## tetragonal BaZnAsH in P4/nmm
PBEsol results
lowest ω_opt(Γ) (< 0 if imaginary): 57.61 cm⁻¹

## orthorhombic Sc4NSe3 in Cmmm
MACE-MPA-0 (machine-learned potential) results
formation energy: -1.63 eV atom⁻¹